First-principles data

Calculations on TaNbC2 (P-3m1) with PBEsol yield a density ρ of 11.00 g/cm3, an average distance from each atom to its closest neighbor of 2.209 Å, an a-axis lattice constant of 3.120 Å, a lattice parameter c of 10.66 Å and an average of the 6 shortest interatomic distances from the C site of 2.243 Å.
In the lab, Hf0.5Ti0.5O2 (Pbcn) shows a density of 7.21 g/cm³. With r2SCAN, we obtain for ordered Hf0.5Ti0.5O2 (Pc) a density ρ of 7.470 g/cm3, an average distance from each atom to its closest neighbor of 1.916 Å, an a-axis lattice constant of 4.946 Å, a length of lattice vector b of 4.933 Å, a lattice parameter c of 5.323 Å and a β (conventional cell) of 96.33 °.
Calculations on Al4Zr3C6 (R-3m) with PBEsol yield a density ρ of 4.824 g/cm3, an average distance from each atom to its closest neighbor of 2.122 Å, an a-axis lattice constant of 3.326 Å, a lattice parameter c of 48.92 Å and an average of the 6 shortest interatomic distances from the Zr site of 2.351 Å.
Calculations on LaYTi2Se6 (Fm-3m) with PBEsol yield a density ρ of 5.730 g/cm3, an average distance from each atom to its closest neighbor of 2.637 Å, an a-axis lattice constant of 9.741 Å and an average of the 2 shortest interatomic distances from the Se site of 2.435 Å.
Measurements on Fe (α, Im-3m) find a density of 7.87 g/cm³. Calculations on epsilon-elemental iron with PBE (remark: doubtful) yield a density ρ of 9.124 g/cm3, an average distance from each atom to its closest neighbor of 2.405 Å, an a-axis lattice constant of 2.458 Å, a lattice parameter c of 3.884 Å and an average of the 12 shortest interatomic distances from the Fe site of 2.432 Å.
With PBE, we obtain for BaSrSnPbO6 (Pmm2) a density ρ of 7.072 g/cm3, an average distance from each atom to its closest neighbor of 2.230 Å, an a-axis lattice constant of 5.974 Å, a length of lattice vector b of 5.988 Å, a lattice parameter c of 4.246 Å and an average of the 5 shortest interatomic distances from the Sn site of 2.070 Å.
Calculations on InGaAlAs3 (P1) with PBEsol yield a density ρ of 4.920 g/cm3, an average distance from each atom to its closest neighbor of 2.485 Å, an a-axis lattice constant of 7.117 Å, a length of lattice vector b of 7.118 Å and a lattice parameter c of 12.99 Å.
When HfN (Fm-3m) is measured, the density is 14 g/cm³. With PBEsol, we obtain for hafnium(III) nitride (P63/mmc) a density ρ of 14.00 g/cm3, an average distance from each atom to its closest neighbor of 2.253 Å, an a-axis lattice constant of 3.127 Å, a lattice parameter c of 5.393 Å and a minimum distance from Hf to any other atom of 2.253 Å.
With PBEsol, we obtain for VLiI2F (P2/m) a density ρ of 4.685 g/cm3, an average distance from each atom to its closest neighbor of 2.504 Å, an a-axis lattice constant of 4.017 Å, a length of lattice vector b of 3.841 Å, a lattice parameter c of 7.816 Å and a β (conventional cell) of 103.7 °.
Calculations on FePtAs (P-62m) with PBE yield a density ρ of 12.01 g/cm3, an average distance from each atom to its closest neighbor of 2.509 Å, an a-axis lattice constant of 7.380 Å, a lattice parameter c of 2.866 Å and an As-site bond distance averaged over the first neighbor shell of 2.613 Å.
With PBE, we obtain for Ru2PtNi (C2/m) a density ρ of 13.93 g/cm3, an average distance from each atom to its closest neighbor of 2.620 Å, an a-axis lattice constant of 8.909 Å, a length of lattice vector b of 2.693 Å, a lattice parameter c of 4.605 Å and a β (conventional cell) of 100.3 °.
With r2SCAN, we obtain for KLuZr2O6 (Pmm2) a density ρ of 5.584 g/cm3, an average distance from each atom to its closest neighbor of 2.093 Å, an a-axis lattice constant of 3.604 Å, a length of lattice vector b of 7.971 Å, a lattice parameter c of 5.099 Å and an average of the 8 shortest interatomic distances from the Lu site of 2.396 Å.